Calculated properties

B₄C (space group No. 8), arsenic interstitial defect / HSE06 (remark: a lower state may be missing; the host's gap may be too narrow; this method missed its lab check) / transition level above valence band (-1/-3) 3.42 eV / transition level below conduction band (-1/-3) 0.37 eV
reaction H₂O + [GeF₅]⁻ = HF + [GeF₄(OH)]⁻ (aqueous, as written), in pure water, 1 M undissociated molecules, continuum solvation only / PBE0-D3(BJ)/SMD//B3LYP-D4 (remark: checked against only a few measurements; the continuum hydrates HF too weakly) / Gibbs energy of reaction at 25 °C 22.0 kJ/mol
Σ5 (210)[001] symmetric tilt grain boundary in fluorite CoSi2 / LDA + Landauer transport (remark: the same calculation in r2SCAN missed its lab check on pure metals' clean boundaries; a lower structure may exist; its magnetic state is unsure) / specific resistance 4.75 fΩ m² / mean electron reflection probability 79.4 % / Landauer conductance per area 0.1670 ×10¹⁵ S/m²
CH3N(CH)CH3 adsorbed on Al/Rh-terminated RhAl(110) / optB88-vdW//rev-vdW-DF2 (remark: the same calculation in rev-vdW-DF2 missed its lab check) / formation energy (against CH4(g), NH3(g) and H2(g)) 2.70 eV
hydrogenated amorphous silicon nitride (SiN:H) with 20% H (modelled as Si44N62H26), reaction Si-H + NH3 → Si-NH2 + H2 of one molecule with one Si-H bond, at one 1.48 Å bond picked for a low transition state, with the attacked Si bonded to H at 1.48, N at 1.72, N at 1.73 and N at 1.75 Å, and the leaving H to 1 Si, before the molecule comes / r2SCAN+rVV10 (remark: the glass is a bond-switching model) / Bader charge of the attacked Si 3.00 e / Bader charge of the leaving H -0.68 e
unmodified tungsten (110), ordered monolayer of the amine C12H27N (R-NH2 → RNH2*, R = dodecyl) / BEEF-vdW on rev-vdW-DF2 geometries (remark: this kind of calculation missed its lab check) / packing density with the lowest energy per molecule (out of 3.54, 4.04 and 4.72) 4.72 molecules/nm²
OH-terminated amorphous Al₂O₃ (7.2 OH nm⁻²), reaction C6H13S* + H* → HexSH at a full inhibitor layer of hexanethiol (bound by HexSH + OH* → C6H13S* + H2O; 4.5 per nm²), supercell area of 1.11 nm² / transition-state theory on optB88-vdW//r2SCAN+rVV10 (remark: r2SCAN+rVV10 missed its lab check on layers' densities and losses; one patch of a glass that a learned potential made; the slab has a lower form) / Arrhenius activation energy of the forward reaction (250 °C) 1.02 eV / log10 of the rate constant of the forward reaction in s⁻¹ (250 °C) 3.6 / log10 of the reverse rate constant in s⁻¹ (250 °C) 5.7 / Arrhenius activation energy of desorption of the gaseous product (250 °C) 1.78 eV / log10 of the rate constant of desorption of the gaseous product in s⁻¹ (250 °C) 2.2
oxygen vacancy (V_O) in the vicinity of the β-Ga₂O₃(2̄01)/amorphous Al₂O₃ interface, 3.1 Å into the amorphous Al2O3 from interface 1, total charge +1, reaction: H in the O vacancy → the vacancy + H on a nearby anion / r²SCAN (remark: one path at one site in one model; the reactants have a lower arrangement; not checked against measurements) / forward barrier 3.02 eV / reaction energy (final less initial state) 2.85 eV
MoHF₃ + F channel of gas-phase MoHF₄ dissociation / r2SCAN-D4//ωB97X-D3(BJ) (remark: not checked against measurements) / bond dissociation energy at 0 K 4.11 eV
SiMe3(OMe) adsorbed on Si(100)-(2×1), with one OH and one H on each dimer, and every OH on the same side of the row, non-dissociative adsorption, θ = 0.85 nm⁻² / r2SCAN+rVV10 / shortest hydrogen bond (O-H···O, from the surface's H to the acceptor) 1.79 Å / largest change in Si-O bond length on adsorption 0.041 Å / largest change in C-O bond length on adsorption 0.019 Å / largest change in Si-C bond length on adsorption -0.010 Å
CH₃CH₂CH₂CH₂ on Ru(101̄1) / RPBE//rev-vdW-DF2 (remark: the same calculation in rev-vdW-DF2 missed its lab check) / formation energy (against CH4(g) and H2(g)) 3.13 eV
Cu (space group No. 225), foreign Sn atom on the (111) crystal face, stepped (557) surface, unreconstructed, close-packed {100}-faceted steps, 12.4 Å terraces, Sn spacing 7.6 Å along the step, referenced to substitutional Sn on a mid-terrace top-layer Cu site / r2SCAN+rVV10 on rescaled PBEsol geometries (remark: not checked against measurements; sensitive to the k-mesh) / site energy (in place of a step-edge Cu atom) -0.20 eV / site energy (in place of a top-layer Cu atom at the step's foot) 0.40 eV / site energy (attached to the step as an adatom, with the extra Cu atom at the bulk's energy) 0.03 eV / site energy (as an adatom on the terrace, with the extra Cu atom at the bulk's energy) 0.79 eV
interstitial fluorine impurity just beneath the (111) face of iridium, adsorbate density 10.3 F nm⁻² (6/cell), lowest-energy position of the weakest-bound atom for depths from 2.15 to 4.3 Å, remaining adsorbates on the surface / rev-vdW-DF2 / largest displacement of a host atom (in the cell, from all its F atoms together) 0.75 Å / strain energy of the host lattice (in the cell, from all its F atoms together) 3.58 eV
P63mc phase of GaN incorporating 1.2×10²¹ Mg atoms per cm³ in place of 2.78% of its Ga atoms, periodically doped with neutral impurities, r2SCAN cell parameters from before doping / r²SCAN (remark: not checked against measurements) / mean linear lattice strain if the cell were freed 0.099 % / lattice strain along c if the cell were freed 0.120 % / lattice strain perpendicular to c if the cell were freed 0.088 % / linear lattice strain per dopant density 0.81 Å³ / theoretical change in the band gap from the dopants' lattice strain alone -0.021 eV
B + Mg system (two neutral atoms in free space), for the lowest-energy unrestricted determinant found / scalar-relativistic r2SCAN / expectation value of S² (0.7 Å apart) 3.76 / expectation value of S² (0.8 Å apart) 3.76 / expectation value of S² (0.9 Å apart) 3.76 / expectation value of S² (1 Å apart) 3.76 / expectation value of S² (1.1 Å apart) 3.76 / expectation value of S² (1.2 Å apart) 3.76
OH-terminated wz-CoO(0001), 5.7 bridge-bonded OH per nm², a model for cobalt's native oxide, reaction C5H7O2* + H* → Hacac at a full inhibitor layer of acetylacetone (enol) (bound by Hacac + OH* → C5H7O2* + H2O; 2.8 per nm²), supercell area of 1.40 nm² / transition-state theory on HSE06-D3(BJ)//r2SCAN+rVV10 (remark: r2SCAN+rVV10 missed its lab check on layers' densities and losses) / log10 of the net rate per site in s⁻¹, ignoring competing reactions (150 °C) -18.7 / log10 of the net rate per site in s⁻¹, ignoring competing reactions (250 °C) -11.6 / log10 of the net rate per site in s⁻¹, ignoring competing reactions (350 °C) -6.8 / log10 of the net rate per site in s⁻¹, ignoring competing reactions (450 °C) -3.4
the gas-phase reaction WO(NEtMe)4 → WO(NEtMe)3 + NEtMe / r2SCAN-D4//PBE0-D3(BJ) (remark: not checked against measurements) / bond dissociation enthalpy at 298 K 237.0 kJ/mol
the reaction SiH2F* → SiH2* + F* on Si-terminated TaSi2(10-12) / RPBE//rev-vdW-DF2 (remark: the surface itself rearranges) / activation barrier from the adsorbed reactant 0.36 eV
Ga₂O₃ in the amorphous phase, Ga atom (neighbours O at 1.84, 1.92 and 1.97 Å; H at 1.52 Å; nearest metal Ga at 2.89 Å; 1.52 Å from the defect) at interstitial H (charge -1; as H on metal; nearest metals Ga at 1.5 Å, Ga at 2.3 Å, Ga at 3.0 Å, Ga at 3.4 Å and Ga at 3.5 Å) / LAK ΔSCF on r2SCAN geometries (remark: not checked against measurements; a learned potential made the glass; usually not the lowest form at this charge; includes a lasting rearrangement of the glass; without the cell's charged background, about 0.2 eV higher per unit of positive charge) / core-level Ga 2p binding-energy shift (relative to its element's mean in the defect-free film) -0.15 eV
gas-phase reaction MoCl(OH)4 → MoCl(OH)3 + OH / a collision-limit estimate on r2SCAN-D4//PBE0-D3(BJ) (remark: not checked against measurements) / log10 of an upper bound on the high-pressure rate constant in s⁻¹ (200 °C) -17.8 / log10 of an upper bound on the high-pressure rate constant in s⁻¹ (300 °C) -11.6 / log10 of an upper bound on the high-pressure rate constant in s⁻¹ (400 °C) -7.2
(100) TiSi surface (space group No. 62), outer planes as cut: Si/Ti/Ti/Si at depths of 0.0/0.9/1.8/2.7 Å, axes: 6.5 × 3.6 × 5.0 Å / RPBE//rev-vdW-DF2 (remark: not checked against measurements) / surface energy 2.40 J/m²
Al (space group Fm-3m), Co on Al's site at the 1/2⟨110⟩ edge dislocation, Burgers vector 1/2⟨110⟩, line along ⟨112⟩, glide plane (111), one defect per 9.8 Å of line / r2SCAN on PBEsol geometries (remark: this method missed its lab check) / binding energy to the dislocation (positive if they attract) 0.39 eV
gas-phase DEA pathway of Nb(SH)₃ with Nb(SH)₂⁻ as the ionic fragment and SH as the neutral fragment / CCSD(T)//ωB97X-D3(BJ) (remark: not checked against measurements; a ground state's spin is unsure; the neutral has a lower form) / thermochemical threshold energy at 0 K 2.10 eV
gas-phase dissociation TiCl3(OEt) → TiCl3 + OEt / r2SCAN-D4//ωB97X-D3(BJ) (remark: not checked against measurements; a structure keeps a stray imaginary mode) / bond dissociation energy at 0 K 4.17 eV